DFT results

Mg3WO6 in R-3, no. 148, substitutional Sm on the Mg site, growth conditions giving the lowest defect formation energy | r²SCAN with HSE06 band edges (remark: further charges may be stable) | formation energy (charge +1, Fermi level at VBM) -2.49 eV | formation energy (charge 0, Fermi level at VBM) 1.12 eV
Ni2GaO4 in Fd-3m, (100) surface, ending in half a plane of Ga over Ni2O4 | r²SCAN | work function φ 5.7 eV
(010)-oriented Ca5Al2Bi6 surface in Pbam, no. 55, terminated by half a plane of CaBi2 over Ca | r²SCAN+rVV10 | out-of-plane displacement of outer calcium atoms (positive away from the slab centre) 0.01 Å
wurtzite zinc monoxide, substitutional Mg on the Zn site neighboring substitutional N on the O site | HSE06 (remark: shallow levels aren't counted) | lowest stable charge state -1 e
zinc orthosilicate phase III, substitutional Al on the Si site | r²SCAN with HSE06 band edges (remark: further charges may be stable) | (0/-1) charge transition level above the VBM 1.93 eV | (0/-1) charge transition level below the CBM 2.78 eV
YBr2F in P63/mmc, no. 194 | HSE06 | computed electronic band gap of a single layer 5.18 eV
Zn2Ge2AsP3 in C2, (11-1) surface, ending in ZnGeP2 over ZnGeAsP, from the bulk band edges | r²SCAN | electron affinity 3.9 eV
B-ditantalum pentoxide, substitutional B on the O site, 8f position, fractional coordinates 0.11, 0.45, 0.97, synthesis conditions most favouring the defect | r²SCAN with HSE06 band edges (remark: further charges may be stable) | formation energy (charge -3, Fermi level at VBM) 17.85 eV